First-principles data

At the DFT (r2SCAN) level, MgPd3O6 (Cmmm) shows an avg. Bader charge (Mg) of 1.77 e, an avg. Bader charge (Pd) of 1.32 e and an avg. Bader charge (O) of -0.96 e. According to r2SCAN+rVV10, La4BiSbS2 (P2/m) has an imaginary dielectric function ε_2 (interband only) at 0.5 eV of 19, an imaginary dielectric function ε_2 (interband only) at 0.75 eV of 13, an imaginary dielectric function ε_2 (interband only) at 1 eV of 5.7, an imaginary dielectric function ε_2 (interband only) at 1.25 eV of 3.9, an imaginary dielectric function ε_2 (interband only) at 1.5 eV of 5.1 and an imaginary dielectric function ε_2 (interband only) at 2 eV of 5.1. At the DFT (r2SCAN) level, Ir2VSi (P4/mmm) shows an imaginary dielectric function ε_2 (interband only) at 3 eV of 20 and an imaginary dielectric function ε_2 (interband only) at 5 eV of 11. According to r2SCAN+rVV10, ZrGeCl6 (C2/m) has a closest Zr–Cl contact distance of 2.46 Å and a closest Ge–Cl contact distance of 2.63 Å. According to DFT (r2SCAN), Ca2Pd2Ag (C2/c) has a formation enthalpy of -0.60 eV/atom. At the DFT (r2SCAN) level, MgCo2NiC (P4/mmm) shows a total magnetic moment per atom of 0.00 μ_B/atom. At the r2SCAN+U level, Ni2NbBO6 (Pnma) shows an electron effective mass along the c axis of 4.7 m_e and a conduction-band effective mass along b of 12 m_e. According to DFT (r2SCAN), Ni2Rh2Zn3 (C2/m) has a modulus of rigidity (G) of 55.1 GPa, a modulus of elasticity of 150 GPa, a Poisson ratio (ν) of 0.36, a D_calc of 9.82 g/cm³, a bulk modulus B of 185 GPa and a universal anisotropy of 3.4. According to DFT (r2SCAN), Ba3Al2Sn4 (C2/m) has an avg. Bader charge (Ba) of 1.22 e, an avg. Bader charge (Al) of 0.88 e and an avg. Bader charge (Sn) of -1.35 e. At the DFT (r2SCAN) level, LaZrCu2 (P4/mmm) shows a CIELAB lightness L* of 76, a CIELAB a* of 0.00, a colour coordinate b* of 7 and a C*_ab of 7. At the r2SCAN+rVV10 level, NpSe2BrCl (P-1) shows a size of the Cl NMR quadrupolar coupling C_Q of 7.62 MHz and a highest ν_NQR(Cl) of 4.37 MHz. At the r2SCAN+rVV10 level, TlInThCl6 (P-31c) shows an E_hull of 86 meV/atom, an atomization energy per atom of 4.01 eV/atom, a D_calc of 4.09 g/cm³ and a formation energy E_f calculated with spin–orbit coupling (SOC) of -1.854 eV/atom. According to DFT (r2SCAN), CuSCN (P63mc) has an electric field gradient V_zz at Cu of -2.88 ×10²¹ V/m², an EFG asymmetry parameter η at the Cu site of 0.00, a size of the Cu NMR quadrupolar coupling C_Q of 15.3 MHz, a highest ν_NQR(Cu) of 7.65 MHz, an electric field gradient V_zz at C of -2.53 ×10²¹ V/m² and an EFG asymmetry parameter η at the C site of 0.00. According to DFT (r2SCAN), Mg3TiPt12 (P4/mmm) has a n(Ti 3d) per atom summed over filled states of 2.8, a normalized first moment of the occupied Ti 3d projected density of states about E_F of -2.95 eV, a n(Pt 5d) per atom summed over filled states of 9.0 and a normalized first moment of the occupied Pt 5d projected density of states about E_F of -3.43 eV. At the r2SCAN+U level, CeCr(AsO4)2 (P-3) shows a net magnetization of 0.30 T. At the DFT (r2SCAN) level, Ba2ScZn3Sn4 (P-4m2) (remark: metallic, and in good metals electrons carry most of the heat) shows a K/μ of 1.73, a compressional wave velocity of 3.77 km/s, a transverse wave speed c_T of 2.16 km/s, an average acoustic velocity of 2.40 km/s, a θ_D of 238 K and a minimum lattice thermal conductivity κ_min of 0.50 W/mK. According to DFT (r2SCAN), Y3Pt4In2 (C2/m) has a CIELAB lightness L* of 75, a CIELAB a* of 5, a colour coordinate b* of 5 and a C*_ab of 7. According to DFT (r2SCAN), BaSc(AsO4)2 (C2/m) has a formation enthalpy of -2.18 eV/atom. According to r2SCAN+U, tokyoite (Ba2MnV2O8(OH)) has a Bader volume averaged over Ba sites of 23.3 Å3, a Bader volume averaged over Mn sites of 7.9 Å3, a Bader volume averaged over V sites of 7.4 Å3, a Bader volume averaged over O sites of 14.9 Å3 and a Bader volume averaged over H sites of 1.5 Å3. According to r2SCAN+U, MgV6O15 (P1) (remark: metallic, and in good metals electrons carry most of the heat) has a K/μ of 2.12, a compressional wave velocity of 6.37 km/s, a transverse wave speed c_T of 3.43 km/s, an average acoustic velocity of 3.83 km/s, a θ_D of 503 K and a minimum lattice thermal conductivity κ_min of 1.4 W/mK. At the hybrid DFT (HSE06) level, KBeP3O9 (P2_12_12_1) shows a calculated band gap of 7.58 eV. At the DFT (r2SCAN) level, La2Pt3GeSi4 (P-4m2) shows a n(Ge 4s) per atom summed over filled states of 1.4, a normalized first moment of the occupied Ge 4s projected density of states about E_F of -8.68 eV, a n(Ge 4p) per atom summed over filled states of 2.6, a normalized first moment of the occupied Ge 4p projected density of states about E_F of -4.60 eV, a n(Si 3p) per atom summed over filled states of 2.7 and a normalized first moment of the occupied Si 3p projected density of states about E_F of -3.98 eV. At the DFT (r2SCAN) level, Zr2TiPt (P4/mmm) shows a bandwidth of hyperbolic dispersion of 0.00 eV and a mean ε2 over 800–2500 nm (interband only, no Drude term) of 45. At the hybrid DFT (HSE06) level, Cr2P5O16 (P2/c) shows a largest magnitude of the magnetisation integrated over one Cr-centred atomic sphere of 2.15 μ_B. According to DFT (r2SCAN), Ta3GaC2 (P6_3/mmc) has a bulk modulus B of 244 GPa. At the DFT (r2SCAN) level, ordered Sr0.5Ca0.5B6 (P4/mmm) shows a modulus of rigidity (G) of 105 GPa, a modulus of elasticity of 257 GPa, a Poisson ratio (ν) of 0.22, a D_calc of 2.96 g/cm³, a bulk modulus B of 154 GPa and a universal anisotropy of 2.2. At the DFT (r2SCAN) level, La3Rh2Zn4 (C2/m) shows an ω_p of 3.57 eV, an RMS Fermi velocity of 4.03 ×10⁵ m/s, a product of resistivity and mean free path of 16.8 ×10⁻¹⁶ Ω m², a minimum plasma frequency of 2.98 eV, a maximum Drude plasma frequency of 4.20 eV and a best-axis ρλ of 12.9 ×10⁻¹⁶ Ω m². At the hybrid DFT (HSE06) level, BiHfSbO6 (P-31c) shows a calculated band gap of 3.49 eV. According to DFT (r2SCAN), Sc3Ir4Al (Pmmm) (remark: metallic, and in good metals electrons carry most of the heat) has an electronic thermal conductivity from the Wiedemann–Franz law at 300 K of 120 W/mK, a K/μ of 2.03, a compressional wave velocity of 5.12 km/s, a transverse wave speed c_T of 2.79 km/s, an average acoustic velocity of 3.12 km/s, a θ_D of 370 K and a minimum lattice thermal conductivity κ_min of 0.95 W/mK. According to hybrid DFT (HSE06), Rb2SrZn3F12 (R-3m) has a calculated spin-resolved band gap (one channel) of 8.00 eV. According to r2SCAN+rVV10, SbPO2F6 (P-1) has an electric field gradient V_zz at Sb of -6.99 ×10²¹ V/m², an EFG asymmetry parameter η at the Sb site of 0.71, a size of the Sb NMR quadrupolar coupling C_Q of 91.8 MHz, a highest ν_NQR(Sb) of 25.5 MHz, an electric field gradient V_zz at P of -4.27 ×10²¹ V/m² and an EFG asymmetry parameter η at the P site of 0.90. At the DFT (r2SCAN) level, ScNiIn (P-62m) (remark: metallic, and in good metals electrons carry most of the heat) shows a K/μ of 2.64, a compressional wave velocity of 4.83 km/s, a transverse wave speed c_T of 2.42 km/s, an average acoustic velocity of 2.72 km/s, a θ_D of 311 K and a minimum lattice thermal conductivity κ_min of 0.79 W/mK.